Calculated properties

| formula | symmetry | system | theory | cell volume per atom [Å^3/atom] |
|---|---|---|---|---|
| AuPd4 | Immm | - | EAM (force field) | 15.2 |
| ZnCa₃O | #221 | - | PBEsol | 21.6 |
| CuLuBaS₃ | #63 | - | PET-OMAD-S (machine-learned potential) | 21.6 |
| MnNb₅ | #123 | +2% uniaxial strain parallel to [100] | PBEsol | 16.3 |
| ordered Hg₀.₇₅Zn₀.₂₅S | #38 | Imm2 site ordering | HSE06 | 24.4 |
| VNb₂Ta₂C₅ | #160 | (0001) in-plane biaxial strain of +1.5% | r2SCAN | 11.0 |
| Mo₄SiC₂P | #187 | - | r2SCAN | 12.8 |
| MnPtRuSn | F-43m | at 4 GPa | PBEsol | 15.1 |